DFT results

layered hexagonal phase of AlN containing magnesium at 8.33% and silicon at 8.33% of the cation sites, constrained to stay flat, epitaxially strained to the (0001) plane of the wurtzite phase at -1% biaxial strain, single Al40Mg4Si4N48 SQS
functional: HSE06 on r2SCAN+rVV10 geometries
remark: not checked against measurements
valence band maximum relative to that of the wurtzite film, aligned at the anions: 1.23 eV
E_CBM − E_CBM(wurtzite film), aligned at the anions: 0.74 eV

layered hexagonal GaN doped with 33.3 cat% Gd, held flat, epitaxially strained to the (0001) plane of the wurtzite phase at 0% biaxial strain, single Ga32Gd16N48 SQS
functional: HSE06 on r2SCAN+rVV10 geometries
remark: not checked against measurements; 4f levels left out
valence band maximum relative to that of the wurtzite film, aligned at the anions: 0.50 eV
E_CBM − E_CBM(wurtzite film), aligned at the anions: 0.02 eV